Simulation summary

IrW₃B₃ (space group Cmcm, no. 63) | DFT-r2SCAN | E_f -0.32 eV/atom
Ca2BiI (space group P63/mmc) | r2SCAN+rVV10 | E_f -1.35 eV/atom
In₅IrSm₃ (space group P321, no. 150) | DFT-r2SCAN | mass per unit volume 8.92 g cm⁻³ | decomposition energy ΔEd (compound minus competing phases) 76 meV per atom | density of states at the Fermi level 0.40 per eV per atom
AuTi₂C (space group P4/nmm, no. 129) | DFT-r2SCAN | maximum atomic magnetic moment μ_max 0.27 μB | magnetic polarization J 0.00 T | spin polarization ratio at the Fermi energy (absolute value) 0.00 % | min(E_non-FM) − EFM -13 meV per magnetic atom
MoCu₈Tl₂₃Br₄₈ (space group P-1, no. 2) | r2SCAN+U+rVV10 | E_f -0.74 eV/atom
Rb₄SrO₄ (space group Cccm, no. 66) | DFT-HSE06 | E_f -1.28 eV/atom
AlMgLuO₄ (space group Pnma, no. 62) | DFT-HSE06 | E_f -3.12 eV/atom
Au2TiAl (space group Fm-3m) | DFT-r2SCAN | compression modulus 157 GPa
Zn₅K₁₂GeS₁₂ (space group P1, no. 1) | DFT-HSE06 | calculated E_gap 2.54 eV
AgPtW (space group P2/m, no. 10) | DFT-r2SCAN | compression modulus 206 GPa
BiBAsO3(BO3) (space group P213), (111) surface | DFT-r2SCAN | surface energy 0.32 J/m2
OsRuLaSi₂ (space group P4/nmm, no. 129), (101) face | DFT-r2SCAN | electron work function 3.27 eV